DFT-PBEsol run on V2PtNi8(001) surface [C2/m], 10.8 Å thin film finished: ⟨d_NN⟩ = 2.419 Å, geometric slab thickness excluding atomic radii = 10.12 Å, closest atom–atom distance = 2.381 Å
DFT-HSE06 run on ordered PbSe0.4Te0.6(100) surface [Immm], 4.4 Å thin film (remark: doubtful: the cells may differ in a second way, such as a distortion that only some of them made, so their differences needn't come from the stated change) finished: ⟨d_NN⟩ = 2.899 Å, closest atom–atom distance = 2.802 Å
DFT-r2SCAN run on CoCr2Te4(001) surface [C2/m], 11.6 Å thin film finished: ⟨d_NN⟩ = 2.642 Å, geometric slab thickness excluding atomic radii = 11.12 Å, closest atom–atom distance = 2.566 Å
DFT-PBEsol run on MgGa12 [Im-3], (001) surface, 7.7 Å film finished: ⟨d_NN⟩ = 2.639 Å, geometric slab thickness excluding atomic radii = 6.006 Å, closest atom–atom distance = 2.530 Å